First-principles data

When CH₃ on the Hf/N-terminated (100) surface of HfN is calculated with rev-vdW-DF2 (remark: the program warned about an electronic state), the shortest bond from adsorbate C to surface Hf is 2.29 Å and the C-H bond length within the adsorbate is 1.11 Å.

We ran r²SCAN+rVV10 on CF₂ on fluorinated monoclinic HfO₂(001) with F_br at 7.6 nm⁻² (coverage 0.95 per nm², intact) (remark: one of several forms of this termination; the surface is metastable, as it has a lower form; at best metastable, as a reacted form is lower in r2SCAN+rVV10) and found that its shortest bond from adsorbate C to surface Hf is 2.21 Å, its shortest bond from adsorbate C to surface O is 1.47 Å and its largest change in C-F bond length on adsorption is 0.053 Å.

We ran rev-vdW-DF2 on CH3NCH2 adsorbed on Si-terminated HfSi(210) (axes b < c < a) and found that its shortest bond from adsorbate C to surface Hf is 2.41 Å, its shortest bond from adsorbate H to surface Hf is 2.30 Å, its shortest bond from adsorbate N to surface Si is 1.88 Å, its shortest bond from adsorbate N to surface Hf is 2.23 Å, its longest C-H bond length within the adsorbate is 1.13 Å and its longest C-N bond length within the adsorbate is 1.47 Å.